Simulation summary

[PBEsol ΔSCF on r²SCAN+rVV10 geometries] hydroxylated (-111) surface of monoclinic HfO2 with 2.3 terminal and 2.3 bridging OH groups per nm², surface Hf atom (bonded to 6 O, and to C of the adsorbate; 1.9 Å below the adsorbate-free surface's top heavy atom) beside intact adsorbed CO, surface coverage 0.76 nm⁻² (remark: its lab check passed, but had no case like this; its calibration, in a metal, may not carry over; less sure for a transition metal in a compound): Hf 4f7/2 core-electron binding energy (CEBE) from the adsorbate-free substrate's vacuum level on a scale anchored to one measured line = 20.83 eV